{"formula": "La₂NbAg", "sg": "Fm3̄m, cubic", "case": "nonmagnetic calculation", "xc": "r2SCAN meta-GGA", "calculated bandgap [eV]": 0.00}
{"formula": "Sr₂Nb₂O₅", "sg": "P4/mmm, tetragonal", "xc": "r2SCAN meta-GGA", "net magnetization [μB/atom]": 0.00}
{"formula": "Co₃Se₄ (tricobalt tetraselenide)", "sg": "Cmmm, orthorhombic", "xc": "r2SCAN meta-GGA", "bulk modulus B [GPa]": 69}
{"formula": "Bi₂O₃ (bismuth sesquioxide)", "sg": "R3, rhombohedral", "xc": "a fit to the RPA's screening (on r2SCAN's bands)", "range-separation parameter of the model dielectric function [Å⁻¹]": 1.21}
{"formula": "CaSiO3", "sg": "P21/m", "xc": "r2SCAN meta-GGA", "net magnetization [μB/atom]": 0.00}
{"formula": "FeSnSe3", "sg": "I-4m2", "xc": "r2SCAN+rVV10", "atomic volume [A^3/atom]": 23.7}
{"formula": "ZrS2", "sg": "Fd-3m", "xc": "r2SCAN+rVV10", "calculated density [g cm⁻³]": 3.68, "atomization energy per atom [eV atom⁻¹]": 5.83, "experimental value": "ZrS2 (C6 (CdI2 type), P-3m1): density = 3.87 g/cm³ (298 K); ZrS2 (P-3m1): cohesive energy = 5.98 eV per atom (heats of formation)"}
{"formula": "Ti₂Si₅", "sg": "Pmmn, orthorhombic", "xc": "r2SCAN meta-GGA", "net magnetization [μB/atom]": 0.00}
{"formula": "RbKBa₅MgFe₄W₂O₁₉", "sg": "P3m1, trigonal", "xc": "r2SCAN meta-GGA", "net magnetization [μB/atom]": 0.00}
{"formula": "LiSr₄CuNi₂N₄", "sg": "Fmmm, orthorhombic", "xc": "PBEsol+DMFT at 600 K with a fixed double counting", "relative DMFT spectral weight of the magnetic ions at the poorer gap edge (taken as 0 for no gap or a gap set by a wide band) [%]": 0.00}
{"formula": "NbMo₂Mn₂C", "sg": "P4₁2₁2, tetragonal", "xc": "r2SCAN meta-GGA", "shear modulus of elasticity [GPa]": 105, "Young's modulus [GPa]": 267}
{"formula": "HfWRu", "sg": "P3m1, trigonal", "xc": "r2SCAN meta-GGA", "formation energy [eV atom⁻¹]": -0.42}
{"formula": "AlB₃C₃", "sg": "Pnma, orthorhombic", "case": "compare: mixture", "xc": "BEEF-vdW", "BEEF-vdW formation energy [eV atom⁻¹]": -0.015, "BEEF-vdW ensemble standard deviation of the formation energy [eV atom⁻¹]": 0.150, "ensemble spread of the energy of decomposition into competing phases [meV atom⁻¹]": 57, "fraction of the ensemble in which it is lower in energy than the mixture of competing phases [%]": 8}
{"formula": "Sr₃ZnPb₂Sn", "sg": "Imm2, orthorhombic", "xc": "r2SCAN meta-GGA", "atomic volume [A^3/atom]": 33.4}
{"formula": "CrRu₆Ga₅", "sg": "Immm, orthorhombic", "xc": "r2SCAN meta-GGA", "net magnetization [μB/atom]": 0.07}
{"formula": "Ca₂NiMoO₆", "sg": "P1̄, triclinic", "xc": "r2SCAN+U", "atomic volume [A^3/atom]": 12.8}